{"formula": "planar-constrained hexagonal h-AlN with 16.7% of the cations replaced by Ga and 16.7% by Y", "case": "stress-free, one quasi-random Al32Ga8Y8N48 cell", "xc": "r2SCAN+rVV10", "mean Bader charge of Al [e]": 2.51, "mean Bader charge of Ga [e]": 1.66, "mean Bader charge of Y [e]": 1.96, "mean Bader charge of N [e]": -2.27}
{"formula": "β-Si3N4", "sg": "#176", "case": "defect pair of a vacant nitrogen site and silicon-site titanium (Va_N–Ti_Si), on the N site with 3 Si neighbours at a mean 1.73 Å, net spin 0 μB at charge -1 and 1 μB at charge -2, in a metastable form at charge -2", "xc": "HSE06", "remark": "such values missed their lab check", "emission width at 0 K (electron capture at charge -1) [eV]": 0.54, "emission width at 0 K (hole capture at charge -2) [eV]": 0.54}
{"formula": "pristine Ir(111)", "case": "ordered monolayer of the alcohol C12H26O (R-OH → RO* + ½ H2, R = dodecyl), 4.49 molecules per nm², 2 per cell", "xc": "optB88-vdW on rev-vdW-DF2 geometries", "remark": "not checked against measurements; noisy by about 0.05 eV", "work function of the uncoated surface [eV]": 5.77}
{"formula": "the reaction SiI3CH2CHCH2* → SiI2CH2CHCH2* + I* on Co/Si-terminated CoSi2(110)", "xc": "harmonic transition-state theory on rev-vdW-DF2", "remark": "this method missed its lab check on barriers", "log10 of the forward rate constant in s⁻¹ (200 °C)": 7.4, "log10 of the forward rate constant in s⁻¹ (300 °C)": 8.4, "log10 of the forward rate constant in s⁻¹ (400 °C)": 9.1, "log10 of the backward rate constant in s⁻¹ (300 °C, per site at unit coverages)": -6.1, "log10 of the reaction probability per collision from the gas (300 °C)": 0.0}
{"formula": "Si(100)-(2×1) surface made up of H–Si–Si–NH2 dimers with all NH2 groups on one side of the row", "case": "band of the wag of NH2 bonded to Si (the lower in wavenumber of 2 such; one mode per cell) at the reacting site after the step N-H* + SiMe3(NMe2) → N-SiMe3* + HNMe2, 1.2 nm² cell", "xc": "PBEsol", "remark": "not checked against measurements; the product may have lower forms", "infrared intensity (per cell, field normal to the surface) [km/mol]": 13}
{"formula": "Fe adatom on a free-standing 1T-SnS2 monolayer with a nearest-neighbour S divacancy across the layer, one vacancy in the top and one in the bottom face", "case": "at its deepest site", "xc": "r2SCAN+rVV10", "remark": "a lower state that displaces an atom of the sheet isn't counted", "distance from the sheet's mid-plane [Å]": 0.95, "Bader charge of Fe [e]": 0.41, "Hirshfeld moment of Fe [μB]": 1.92, "net spin moment [μB]": 2, "shortest Fe-S distance [Å]": 2.23, "shortest Fe-Sn distance [Å]": 2.46}
{"formula": "initially bare Mo(110), then modified (added Cl: 7.2 per nm²)", "case": "recoil ejection of Cl from the surface, kick along the outward normal to the Cl atom, which has 3 Cl-Mo bonds to the surface and is outermost, 0.84 nm² cell at 0 K", "xc": "PBEsol on r2SCAN geometries", "remark": "the same calculation in r2SCAN missed its lab check on differences between elements' cohesive energies", "frozen-atom removal energy (to take neutral Cl far away with every atom frozen) [eV]": 4.47}
{"formula": "gas-phase dissociative ionization e⁻ + CrO2Et2 → Cr(O)Et2⁺ (rearranged) + O + 2 e⁻", "xc": "B2GP-PLYP-D3(BJ)//ωB97X-D3(BJ)", "remark": "not checked against measurements; the double hybrid and the other functionals disagree; spin-contaminated", "thermochemical threshold energy at 0 K [eV]": 13.70}
{"formula": "non-crystalline In–Ga–Zn oxide with [In]:[Ga]:[Zn] = 1:4:1", "case": "Zn atom (bonded to 4 O at 1.94 to 2.10 Å), defect-free, quenched sample 8", "xc": "r2SCAN", "remark": "such values missed their lab check; a learned potential made the glass", "quadrupole coupling C_Q of ⁶⁷Zn [MHz]": 21.8, "field-gradient asymmetry η": 0.65}
{"formula": "Pmc21 MgZnO2 doped with 1.3×10^21 cm^-3 Ga on Zn sites (6.25% substitution)", "case": "ordered alloy, periodic array of neutral dopants, at the undoped r2SCAN lattice, no spin-orbit coupling", "xc": "TASK on r2SCAN geometries", "remark": "not checked against measurements", "Fermi level above the conduction band edge (undoped host with as many electrons in jellium) [eV]": 1.032}
{"formula": "P diffusion away from the bulk at the Si-terminated NbSi2(10-12) surface", "case": "1.0 P atoms/nm², from its most stable site up to 2.15 Å deep to that on the surface", "xc": "BEEF-vdW on rescaled rev-vdW-DF2 geometries", "remark": "not checked against measurements; a host atom moved far off its site; metastable, as a structure with a displaced host atom lies over 1 eV lower; the saddle leads to a state with a displaced host atom", "overall barrier (without zero-point energy) [eV]": 0.02}
{"formula": "wurtzite GaN", "case": "gallium-site platinum (Pt_Ga), charge +2, spin 1/2, about Cs symmetry, nucleus: N with 1 Pt at 1.96 Å and 3 Ga at 2.01 to 2.03 Å, 1.96 Å from the atom with the most spin", "xc": "HSE06", "isotropic ¹⁴N hyperfine coupling a [MHz]": 2.05, "axial ¹⁴N hyperfine coupling b (A∥ = a + 2b) [MHz]": 3.61, "quadrupole coupling eQVzz/h of ¹⁴N [MHz]": 4.57, "field-gradient asymmetry η": 0.03, "net spin on the atom (in its Voronoi cell) [electrons]": 0.061, "net s spin on the atom (in its PAW sphere) [electrons]": 0.001}